Simulation summary

r²SCAN gives La₃Ni₈Rh (space group R3̄m) a Rh magnetic moment of 0.04 μ_B.
r²SCAN gives VW₂Al₈ (space group C2/m) a V magnetic moment of 0.46 μ_B and a W magnetic moment of 0.11 μ_B.
r2SCAN+rVV10 predicts that K₂CrAs₂ (space group Ibam) has a Cr magnetic moment of 2.63 μ_B and an As magnetic moment of -0.23 μ_B.
r²SCAN predicts that LiEu₂RhN₂ (space group Pmmm) has a Eu magnetic moment of 6.52 μ_B and a Rh magnetic moment of -0.05 μ_B.
r2SCAN+rVV10 predicts that Ta₂NbSe₄S₂ (space group P3m1) has a Nb magnetic moment of 0.41 μ_B.
r²SCAN predicts that MoCoGe (space group Pnma) has a Mo magnetic moment of 0.31 μ_B and a Co magnetic moment of 0.72 μ_B.
r²SCAN gives FeNi2Pt8 (space group C2/m) a Fe magnetic moment of 3.50 μ_B and a Ni magnetic moment of 1.03 μ_B.
r²SCAN predicts that CoNi14Al (space group Amm2) has a Co magnetic moment of 1.81 μ_B and an Al magnetic moment of -0.05 μ_B.